Formula & Symmetry & Case & Theory & Result \\
\hline
Mo$_6$ThSe$_8$ & R$\bar{3}$ & - & HSE06 & computed E$_g$^dir 1.37 eV \\
BiIn$_3$Rh$_6$S$_4$ & C2/c & no spin & HSE06 & computed E$_g$^dir 0.27 eV; volumetric mass density 8.61 g/cm^3 \\
Au$_3$Sr$_{10}$LiO$_{15}$ & Cm & - & r2SCAN+rVV10 & shear modulus G 49 GPa; Young modulus 124 GPa \\
GaRh$_2$As & Pmn2$_1$ & - & r2SCAN+rVV10 & volumetric mass density 9.74 g/cm^3; formation energy ΔE$_{cp}$ relative to the most competing phases 68 meV/atom; crystal binding energy relative to isolated atoms 5.01 eV/atom; DOS at the Fermi level 0.33 per eV per atom \\